Calculated properties

At the revPBE level, LaYLu₂O₆ (Pm) ([100] axis strained uniaxially by -1%) shows an electron effective mass of 0.64 m₀.
According to DFT (PBEsol), Fe3Co2Ni (Cmmm) has a DOS within ~0.2 eV of E_F of 0.937 states/eV per atom, a spin polarisation near the Fermi level of -69.74 % and a maximum atom-resolved spin moment of 2.656 μ_B.
At the r2SCAN+D3(BJ) level, CdZnO2 (P3m1) shows a calculated E_g^dir of 0.401 eV.
According to DFT (PBEsol), Si₃GeO₈ (Pmmm) (+1.5% strain along the [100] axis, no transverse cell relaxation) has an electron effective mass of 0.40 m₀.
At the HSE06@PBE level, Sn₃Ge₃N₈ (P6̄) shows a calculated band-gap energy of 1.98 eV.
At the optB86b-vdW level, TaCoCuAl (Pmm2) shows a ΔH_f of -0.06 eV/atom.
At the DFT (PBEsol) level, MnRu₃Pt₂Pd₂ (Pmmm) (fixed MnFe₃Pt₂Pd₂ cell) shows a net spin moment of 0.15 μ_B/atom.
According to r2SCAN+D4, AuSb₂ (gold diantimonide) (Fm3̄m) has a DOS within ~0.2 eV of E_F of 0.338 states/eV per atom, an average Fermi velocity of 11.26 10⁵ m/s, an elastic modulus C11 of 86.94 GPa, an elastic modulus C12 of 79.76 GPa and an elastic modulus C44 of -13.74 GPa.
According to DFT-LDA, a two-dimensional crystal of LiCuBr₂ (uniaxially strained in-plane by -0.5%, normal to a shortest lattice vector) has a calculated E_g^dir of 2.480 eV.
According to GFN1-xTB (tight binding), Al₆As₅Sb (P3m1) (biaxial ε_∥ = -0.5%, (0001) plane) has a volume of 22.1 Å³ per atom.
According to DFT (PBEsol), Ru₃Sb (Pm3̄m) has a compression modulus of 258 GPa.
According to PET-OMAD-S (machine-learned potential), CsLi₃S₂ (P3̄m1) has a G_Hill of 3.75 GPa, a VRH-averaged elastic modulus E of 9.85 GPa, an elastic modulus C11 of 15.43 GPa, an elastic modulus C12 of 8.60 GPa, an elastic modulus C13 of 6.97 GPa and an elastic modulus C33 of 8.57 GPa.